DFT results

formula	symmetry	system	theory	result
triclinic ZrNa2Ge2O7(001) surface	P-1	terminated by NaO over GeO2	r²SCAN	displacement of surface oxygen atoms away from the middle of the slab -0.01 angstrom; displacement of surface sodium atoms away from the middle of the slab -0.19 angstrom
orthorhombic PtY2S(021) surface	Cmcm	terminated by Y over Pt	r²SCAN	displacement of surface yttrium atoms away from the middle of the slab -0.33 angstrom
hexagonal GaAu2Y(10-10) surface	P63/mmc	terminated by half a plane of Ga over YAu2	r²SCAN	displacement of surface gallium atoms away from the middle of the slab 0.11 angstrom
rhombohedral NbZr3C4(0001) surface	R-3m	terminated by half a plane of Nb over C	r²SCAN	displacement of surface niobium atoms away from the middle of the slab -0.29 angstrom
tetragonal Mo3B2(100) surface	P4/mbm	terminated by Mo over B	r²SCAN	displacement of surface molybdenum atoms away from the middle of the slab -0.21 angstrom
C15 Os2Np(111) surface	-	terminated by half a plane of Os over Np	r²SCAN	displacement of surface osmium atoms away from the middle of the slab -0.28 angstrom
cubic SnBaO3(210) surface	Pm-3m	terminated by half a plane of BaO over SnO2	r²SCAN	displacement of surface oxygen atoms away from the middle of the slab -0.08 angstrom; displacement of surface barium atoms away from the middle of the slab -0.18 angstrom
inverse perovskite Sr3GeO(100) surface	Pnma	terminated by 2 Sr over Ge	r2SCAN+rVV10	displacement of surface strontium atoms away from the middle of the slab -0.28 angstrom
rhombohedral Be2BO3F(10-14) surface	R-3c	terminated by O over Be	r²SCAN	displacement of surface oxygen atoms away from the middle of the slab -0.41 angstrom
monoclinic Ti3K4S14(11-1) surface	C2/c	terminated by K over S	r²SCAN	displacement of surface potassium atoms away from the middle of the slab -0.45 angstrom
Mg2OS	Pmmn	(010) surface, ending in Mg2OS over Mg2OS	r²SCAN	displacement of surface oxygen atoms away from the middle of the slab 0.02 angstrom; displacement of surface sulfur atoms away from the middle of the slab 0.01 angstrom
orthorhombic Ga2SrS4(011) surface	Cccm	terminated by 2 S over Ga	r²SCAN	displacement of surface sulfur atoms away from the middle of the slab 0.07 angstrom
hexagonal Gd2O3(01-11) surface	-	terminated by O over Gd	r²SCAN	displacement of surface oxygen atoms away from the middle of the slab -0.02 angstrom
La2BiCuS5	Pnma	(100) surface, ending in S over Bi	r²SCAN	displacement of surface sulfur atoms away from the middle of the slab 0.07 angstrom
monoclinic Ag3InP2O8(112) surface	C2/m	terminated by O over O, O and O	r²SCAN	displacement of surface oxygen atoms away from the middle of the slab -0.17 angstrom
tetragonal IrSr2O4(101) surface	I4/mmm	terminated by half a plane of O over Sr	r²SCAN	displacement of surface oxygen atoms away from the middle of the slab -0.09 angstrom